Compound, Space group, System, Theory, Remark, Result
TS for F penetration into the Co/Si-terminated CoSi(100) surface, -, "F coverage 1.3 atoms/nm², between the most stable subsurface sites at depths of up to 2.15 Å and 2.15–4.3 Å", rev-vdW-DF2, the saddle leads to a state with a displaced host atom, F height above the topmost atoms of the clean surface -2.39 angstrom; nearest F–Si separation 1.73 angstrom; nearest F–Co separation 1.92 angstrom; Bader effective charge of F -0.92 e
HfB2, "P6/mmm, #191", "Sn diffusion by exchange with a vacancy, on the Hf sublattice, in a pair with one Hf vacancy", DFT (r2SCAN), not checked against measurements; may not be converged with the cell's size, "vacancy–solute binding energy, positive for attraction 0.58 eV"
amorphous ZrO2 film on amorphous SiO2, -, O atom (bonded to 1 H at 0.96 Å and 3 Zr at 2.24 to 2.50 Å; bonded to the added H; 1.8 Å into the amorphous ZrO2 from the interface) at interstitial H (charge +1; 0.9 Å into the amorphous ZrO2 from the interface) in a stack, r2SCAN ΔSCF on HSE06 geometries, atoms' shifts narrowly missed their lab check; one small model of the interface; includes a wider rearrangement of the stack, XPS binding-energy shift of O 1s from the same atom's defect-free value 1.96 eV
gas-phase reaction WCl5 + Si(NH2)(OSiH3)3 → W(NHSi(OSiH3)3)Cl4 + HCl, -, second reactant: a molecular model of an amino group on oxide; surface modeled: silicon oxynitride, PW6B95-D3(BJ)//ωB97X-D3(BJ), not checked against measurements; strong spin-orbit coupling is left out, activation enthalpy at 298 K relative to the separated reactants on the doublet surface -6.0 kJ mol⁻¹
α-BeO, -, "vacancy–B complex (V(O)–B(Be)), charge +1, atom: B with 3 O at 1.53 Å, part of the defect", DFT (r2SCAN), -, ground-state Bader charge of B 0.99 e
a-Ga-Zn-O (cation ratio Ga:Zn = 1:2), -, "Ga atom (neighbours O at 1.81, 1.85, 1.86 and 1.91 Å; nearest metal Zn at 2.77 Å; 4.57 Å from the defect) at an O vacancy holding one H (charge 0; as H on metal; the missing O was bonded to 2 Ga and 1 Zn; nearest metals Ga at 1.7 Å, Ga at 2.0 Å, Zn at 2.1 Å, Zn at 2.5 Å and Zn at 3.4 Å)", DFT (r2SCAN), not checked against measurements; a learned potential made the glass; this method's Ga and In couplings were 30 to 70% too small in two measured radicals; the isotropic part lacks core polarization; this form is never the stable one in HSE06, ⁶⁹Ga isotropic hyperfine coupling constant 55.4 MHz; principal value of A(⁶⁹Ga) with the smallest magnitude 53.3 MHz; principal value of A(⁶⁹Ga) with the second-largest magnitude 53.8 MHz; principal ⁶⁹Ga HFCC (largest in magnitude) 59.1 MHz
bare iridium (111) substrate, -, "band of the bend of CH bonded to two C and Ir (mixed with the bend of CH bonded to two C and Pt; the 2nd highest in wavenumber of 6 such; one mode per cell) at the reacting site after the step Pt(MeCp)Me3 → Pt(MeCp)Me2* + Me*, slab model with a cell area of 1.0 nm²", r2SCAN+rVV10, "other bonds also changed, which the equation doesn't show; the product may have lower forms", participation of the named motion in the band 44 %
zincblende GaAs, "F-43m, #216", "vacancy–Sn complex (V(As)–Sn(Ga)), charge +1, spin 1/2, about Cs symmetry, nucleus: Ga with 3 As at 2.48 to 2.50 Å, with the most spin", DD-PBE0 on HSE06 geometries, this charge is never the stable one; the isotropic part lacks core polarization, "Fermi contact term for ⁶⁹Ga 1847 MHz; b(⁶⁹Ga) (axial hf term, A∥ = a + 2b) 59.6 MHz"
bare wurtzite ZnO(10-10), -, "ordered monolayer of the amine C4H11N (R-NH2 → RNH2*, R = butyl)", BEEF-vdW on rev-vdW-DF2 geometries, this kind of calculation missed its lab check, "surface density that minimises the energy per adsorbed molecule (2.98, 3.98 and 4.47 compared) 2.98 molecules/nm²"
"shorted parallel-plate capacitor made of (0001)-oriented WZ Al0.67Sc0.33N and (111)-oriented, titanium-terminated TiN electrodes", -, "8 cation planes thick, ordered alloy with zigzag chains of the rarer cation, rock-salt TiN strained to fit the film, single domain, with Si in place of all the outermost cations at its top interface, at the top electrode", r2SCAN+rVV10, "this method missed its lab check; the electrode is strained by up to 5.6%; an interface reacted; carriers spilled into the film in r2SCAN+rVV10, so barriers and fields reflect a pinned band edge, not the interface; includes any change in the interface's bonding", change in electron Schottky barrier height on polarization reversal (P away from minus toward the electrode) -2.34 eV; effective screening length -0.086 angstrom
PdSi, "Pnma, #62", "free-standing (100) nanofilm (thickness 1.12 nm), 16 atomic planes, Si termination top and bottom, bulk-truncated d12(Si–Pd) = 0.97 Å, 300 K, I ∥ [010]", RPBE on rescaled r2SCAN geometries, not checked against measurements, ballistic conductance per unit width 5.92 G₀/nm; Sharvin conductance per unit area 0.405 ×10¹⁵ S/m²; specific ballistic conductance (G/A) divided by its bulk value 0.835; fraction of bulk conductivity at the same constant scattering time 0.587
diamond-cubic Ge, Fd-3m, "N on Ge's site next to Si on Ge's site, at the measured lattice, charge 0, spin 1/2, about Cs symmetry, nucleus: Ge with 4 Ge at 2.45 Å, 4.0 Å from the atom with the most spin", r2SCAN on HSE06 geometries, -, N↑ − N↓ in the atom's Voronoi cell 0.038 electrons
amorphous SiO2 of low density, -, "reaction Si-O + H2 → Si-H + H-O of one molecule with one Si-O bond, at one 1.61 Å bond picked as typical, with the attacked Si bonded to 4 O, and the leaving O to 2 Si at an angle of 146° to the bond, in the product", r2SCAN+rVV10, the glass is a bond-switching model; the attacked bond doesn't fully break, "Si(attacked)–O(leaving) distance 2.10 angstrom; Si(attacked)–H(attacking, from the molecule) distance 1.48 angstrom; distance d(H–H) between the molecule's attacking atom and the atom being transferred 3.11 angstrom; separation between the departing oxygen and the hydrogen being transferred 0.97 angstrom"
the aqueous oxidation of the Ge-Si bond of Ge(OH)3-SiH3 (a cluster model of SiGe) by HO2⁻, -, "3 further explicit waters, etchant at 1 mol/L, multistep oxidation", ωB97M-V/SMD//B3LYP-D4, this method missed its lab check, electronic energy of the third transition state relative to the separated reactants (Ge-O forms and O-O breaks) -58.6 kJ/mol
4H-SiC (P63mc) with a substitutional V concentration of 1.3×10²¹/cm³ (2.78% of Si lattice sites), -, "ordered array of neutral impurities on quasi-cubic (k) sites, 4 nearest-neighbor C, pure host's r2SCAN lattice, local symmetry C1h, spin-orbit coupling neglected", HSE06 on r2SCAN geometries, "not checked against measurements; another form is close in energy, and other methods may prefer it", "theoretical mean energy of the lowest majority-channel V d in-gap level relative to the valence band top 0.36 eV; theoretical bottom of the lowest majority-spin V d level in the gap (above the valence band edge) 0.30 eV; theoretical top of the lowest V d in-gap level, majority spin, above the VBM 0.49 eV; occupancy of the lowest-lying majority-spin V d gap state 100 %; share on V of the lowest majority-spin V d level in the gap 70 %"
"W(110), with half a layer of O in threefold hollows (2×1)", -, "reaction NH3 → NH2* + H* (dissociative adsorption), 1.13 nm² cell", RPBE//r2SCAN+rVV10, r2SCAN+rVV10 missed its lab check on barriers, activation energy with respect to the adsorbed reactant 1.21 eV; ΔE‡ measured from the infinitely separated reactants 0.68 eV; reverse activation barrier Ea(rev) 1.50 eV
Al7BN8, Cm, "Re on B's site, an ordered alloy", DD-RSH-CAM, -, dNN(Re–N) at q = +1 1.93 angstrom; off-centre displacement of the Re atom at charge +1 0.36 angstrom; dNN(Re–N) at q = 0 2.02 angstrom; off-centre displacement of the Re atom at charge 0 0.42 angstrom; dNN(Re–N) at q = -1 2.11 angstrom; off-centre displacement of the Re atom at charge -1 0.39 angstrom
wurtzite AlN, -, "C-for-Al substitution (C(Al)), spin magnetic moments of 1 and 0 μB in charge states -2 and -3, respectively, metastable in charge state -2", HISS, one charge is never the lowest (negative U); such values missed their lab check, "structural relaxation energy of the q = -2 state from the atomic positions of the q = -3 state 1.09 eV; HR factor, q = -2, starting at the q = -3 geometry 17; 1D effective phonon energy ħΩ, charge -2, -2/-3 CCD 57 meV; structural relaxation energy of the q = -3 state from the atomic positions of the q = -2 state 1.16 eV; HR factor, q = -3, starting at the q = -2 geometry 17; 1D effective phonon energy ħΩ, charge -3, -2/-3 CCD 64 meV"
amorphous indium gallium zinc oxide with an atomic ratio of In:Ga:Zn = 5:1:6, -, "In atom (bonded to 6 O at 2.10 to 2.37 Å), defect-free, melt-quenched sample 5", HSE06 on r2SCAN geometries, "such values missed their lab check, which had only other elements; a learned potential made the glass", ¹¹⁵In quadrupolar coupling constant C_Q -146 MHz
"AlP:Te (F-43m, [Te] = 1.5×10²¹ cm⁻³, 6.25% of the P sublattice)", -, "periodic dopants in the neutral charge state, lattice vectors of the r2SCAN-relaxed undoped host, spin-orbit effects omitted", HSE06 on r2SCAN geometries, not checked against measurements, "Fermi level referenced to the CBM in the charged, jellium-compensated undoped cell with as many conduction electrons 0.548 eV"
hafnon (HfSiO4), -, "P–La complex (P(Si)–La(Hf)), charge +1, spin 1/2, about C2v symmetry, nucleus: Hf with 8 O at 2.08 to 2.34 Å, 2.15 Å from the atom with the most spin, mean of 2 alike", hybrid DFT (HSE06), the isotropic part lacks core polarization, ¹⁷⁷Hf HFC principal value Aii (lowest in magnitude) -9.76 MHz; hafnium-177 hyperfine interaction tensor eigenvalue with the middle absolute value -17.0 MHz; ¹⁷⁷Hf A-tensor eigenvalue of largest magnitude -18.7 MHz
zinc-blende GaP, F-43m, "Mg on Ga's site next to a vacancy of P, charge -1, spin 1/2, about Cs symmetry, nucleus: Ga with 3 P at 2.38 to 2.41 Å, with the most spin", r2SCAN on HSE06 geometries, -, N↑ − N↓ in the atom's Voronoi cell 0.368 electrons
diffusion of the B interstitial or interstitialcy along the Σ5 (310)[001] symmetric tilt grain boundary in diamond-cubic Si, -, charge state 0, hybrid DFT (HSE06), "not checked against measurements; a filled level lies in the conduction band, so the defect's own charge may not be the cell's", "migration barrier along the easiest direction, referenced to bulk 0.53 eV; migration barrier in the easiest direction minus the bulk's, plus the segregation energy -0.60 eV"
amorphous Hf0.5Zr0.5O2 film on amorphous SiO2, -, O atom (bonded to 2 Zr at 2.05 to 2.15 Å and 1 Hf at 2.21 Å; 1.5 Å from the defect's centre; 3.2 Å into the amorphous Hf0.5Zr0.5O2 from the interface) at an O vacancy (charge +2; 2.7 Å into the amorphous Hf0.5Zr0.5O2 from the interface) in a stack, r2SCAN ΔSCF on HSE06 geometries, atoms' shifts narrowly missed their lab check; one small model of the interface; includes a wider rearrangement of the stack; atoms move off their sites, XPS binding-energy shift of O 1s from the same atom's defect-free value 0.45 eV
reaction Al(dmap)Cl* → Al(dmap)* + Cl* on Al-terminated NiAl(100), -, dmap: 1-dimethylamino-2-propoxide, r2SCAN+rVV10//rev-vdW-DF2, the same calculation in rev-vdW-DF2 missed its lab check, activation barrier relative to the adsorbed reactant 0.14 eV
gaseous In(NMe3)⁻, -, "triplet, in loosely held pieces, anion of: (trimethylamine)indium", ωB97X-D3(BJ), -, zero-point energy correction 3.297 eV
amorphous La2Hf2O7 with one added Ru atom, -, "charge +3, Fermi level at the gap centre, ⟨lowest-energy site⟩ averaged over the simulation cells", HSE06 on r2SCAN geometries, not checked against measurements; a learned potential made the glass; the glass settled further in some cells, solution energy relative to an isolated Ru atom -2.65 eV
zincblende InP, -, "In-vacancy-assisted migration of In-site Be, path: the lowest for long-range travel, charge -4", DFT (r2SCAN), the pair may not be bound, migration barrier 2.08 eV
Al(N(CH3)2)2I adsorbed on Al/Cu-terminated θ-CuAl2(101), -, -, optB88-vdW//rev-vdW-DF2, the same calculation in rev-vdW-DF2 missed its lab check, "ΔE_ads (negative for stable adsorption) -2.60 eV; ΔEf (vs. Al(s), CH4(g), NH3(g), HI(g), H2(g)) -0.60 eV"
bare Rh(111), -, "C atom (in C5H7CuO2; bonded to O and 2 C; one of 2 alike) of the adsorbed product of the step Cu(acac)2 → Cu(acac)* + acac*, coverage 1.01 per nm²", r2SCAN on r2SCAN+rVV10 geometries, the product may have lower forms, ground-state Bader charge of C 0.87 e; Bader charge of C with the core hole (hole charge included) -0.31 e; Bader electron gain ΔN of the adsorbate in response to core ionization (overestimates the transferred charge) 0.91; initial-state C 1s CLS range over like atoms (max − min) 0.09 eV
the aqueous cleavage of the Si-Si bond of SiF3-SiH2BH3⁻ (a cluster model of boron-doped silicon) by F⁻, -, "3 further explicit waters, etchant at 1 mol/L, associative path", DLPNO-CCSD(T)/CBS//B3LYP-D4 plus ωB97M-V/SMD solvation, this method missed its lab check; the change with temperature is unreliable; continuum solvation is poor at so high a charge; a lower path may exist, log10(k_Eyring/s⁻¹) per bond at 80 °C with 1 mol/L etchant -9.7
an extra B atom in amorphous Ru50Ta50, -, "in one cell, at the highest saddle of the easiest endless path, with nearby atoms Ru 2.02, Ru 2.09, Ta 2.24, Ta 2.26, Ta 2.28, Ta 2.74, Ta 2.84 Å away, without zero-point energy", PBEsol on rescaled r2SCAN geometries, not checked against measurements; a learned potential made the glass, "Q_perm per atom, from α-rhombohedral B 0.38 eV; diffusion energy barrier 1.74 eV"